Computed values

YRh₂Sn (space group P6₃/mmc, No. 194), In_Sn defect, 1 in 8 by HSE06 hybrid DFT -> substitution energy E_sub 0.6 eV
Au₅Sn (space group R32, No. 155), Bi_Sn defect, 1 in 4 by r2SCAN meta-GGA -> substitution energy E_sub 0.6 eV
SbAs₃Te₆ (space group P2₁/m, No. 11), Pb_As defect (site 1 of 3), 1 in 12 by r2SCAN+rVV10 (remark: doubtful: it includes the strain energy of another functional's geometry) -> substitution energy E_sub -0.3 eV
Y2Au3Ga4Al (space group C222), Hf substituting for Y, 1 in 6 by PET-MAD-S 1.6 (machine-learned potential) -> substitution energy E_sub 2.1 eV
Fe₅Si (space group P4/mmm, No. 123), As_Si defect, 1 in 4 by PET-OMat-S (machine-learned potential) -> substitution energy E_sub 1.2 eV
LaZrNO2 (space group Pnma), C substituting for N, 1 in 8 by DFT-LDA (remark: doubtful: it includes the strain energy of another functional's geometry) -> substitution energy E_sub 4.8 eV
Zn₃S₂Se (space group P6₃mc, No. 186), P_S defect (site 1 of 2), 1 in 16 by PET-MAD-S 1.6 (machine-learned potential) -> substitution energy E_sub 2.1 eV
ZrSi₂ (zirconium disilicide) (space group C2/c, No. 15), vanadium-on-zirconium substitution, 1 in 10 by optB88-vdW (remark: doubtful: it includes the strain energy of another functional's geometry) -> substitution energy E_sub 2.0 eV
Mg3Si2 (space group P4/mbm), Al substituting for Si, 1 in 16 by optPBE-vdW (remark: doubtful: it includes the strain energy of another functional's geometry) -> substitution energy E_sub 0.2 eV
Ba₄GeP (space group P4/mmm, No. 123), C_P defect, 1 in 4 by DFT-LDA (remark: doubtful: it includes the strain energy of another functional's geometry) -> substitution energy E_sub 4.0 eV
Ag₂HgSe₂ (space group P-1, No. 2), Au_Ag defect, 1 in 14 by r2SCAN+SOC (remark: doubtful: it includes the strain energy of another functional's geometry) -> substitution energy E_sub 0.0 eV
Ta2WS5Se (space group Cm), P substituting for S (site 3 of 3), 1 in 20 by r2SCAN+D3(BJ) -> substitution energy E_sub 2.2 eV
Sc2Rh5ZnB2 (space group P4/mbm), Se substituting for B, 1 in 8 by SOGGA11 (remark: doubtful: it includes the strain energy of another functional's geometry) -> substitution energy E_sub 1.1 eV
Pd₃Ag₇ (space group P-1, No. 2), Pt_Ag defect (site 3 of 4), 1 in 21 by PET-OMat-S (machine-learned potential) -> substitution energy E_sub 0.1 eV
Ni₂AlO₄ (space group I4₁/amd, No. 141), Zn_Al defect, 1 in 4 by HSE06 hybrid DFT (remark: doubtful: it includes the strain energy of another functional's geometry) -> substitution energy E_sub 4.1 eV
In₆NPSb₄ (space group Pmm2, No. 25), Sn_Sb defect (site 1 of 2), 1 in 8 by r2SCAN meta-GGA -> substitution energy E_sub 0.8 eV